Simulation summary

Formula, Case, Method, Remark, Maximum cross-section σ_max of the 1st of 2 O K-edge absorption peaks [Mb], σ_abs at O K-edge peak 2 of 2 [Mb]
"InGaZnO4 (amorphous, low density, 5.53 g/cm³)", "O atom (neighbours Ga at 1.90 Å (which has 4 O), Ga at 1.94 Å (5 O), Zn at 1.99 Å (4 O), In at 2.24 Å (6 O)), defect-free, melt-quenched sample 1, broadened by 1 eV, energy scale aligned to the experimental peak of ZnO", r2SCAN with a full core hole, not checked against measurements; a learned potential made the glass, 0.86, 1.14